DFT results

[PBEsol] silver cluster (n = 5) on a bare TiN(100) substrate, unreacted adsorbed state (remark: the same calculation in r2SCAN+rVV10 missed its lab check; a larger cell may hold a lower, longer shape): energy of the heaped or upright form less the flat-lying form = 0.00 eV
[rev-vdW-DF2] a 3-atom Rh cluster on bare α-Al2O3(0001), unreacted with the surface (remark: the same calculation in r2SCAN+rVV10 missed its lab check; the flat form isn't level): energy of the heaped or upright form less the flat-lying form = -0.02 eV
[HSE06+D3(BJ)//r2SCAN+rVV10] Rh_n cluster (n = 2) on silylated α-cristobalite SiO₂(101) (OSiMe3 coverage 2.4 nm⁻², OH coverage 2.4 nm⁻²), unreacted adsorbed state (remark: the same calculation in r2SCAN+rVV10 missed its lab check; may include a change of the surface itself; an atom lies within the surface; rests on an intact structure that is metastable against reacting with the surface; the flat form isn't level): energy of the heaped or upright form less the flat-lying form = 0.57 eV
[r2SCAN+rVV10] Pt cluster with 5 atoms on a free-standing MoS₂ single layer containing V_S at one in 16 top S sites, unreacted adsorbed state (remark: this method missed its lab check; the flat form isn't level): energy of the heaped or upright form less the flat-lying form = -1.53 eV
[RPBE] Sn_n (n = 5) on O-precovered Ru(0001) (¼ ML O in hcp hollows, 2×2 periodicity), unreacted adsorbed state (remark: the same calculation in r2SCAN+rVV10 missed its lab check): energy of the heaped or upright form less the flat-lying form = 1.50 eV